Simulation summary

Compound & Case & Functional & Remark & Transition-state Si–F distance (reacting atoms) [Å] & Transition-state Mo–O distance (reacting atoms) [Å] & Transition-state Si–O distance (reacting atoms) [Å] & Transition-state Mo–F distance (reacting atoms) [Å] \\
\hline
a-Al$_2$O$_3$ (7.2 OH/nm²) & reaction O-[C3H9Si]* + MoF6 → O-MoF5* + [C3H9Si]F at a full inhibitor layer of (dimethylamino)trimethylsilane (bound by SiMe3(NMe2) + H* → SiC3H9* + C2H7N; 2.7 per nm²), less one molecule per cell,, simulation cell cross-section 1.11 nm² & r2SCAN+rVV10 & an unconfirmed saddle; one patch of a glass that a learned potential made; the slab has a lower form & 1.98 & 1.97 & 1.94 & 1.98 \\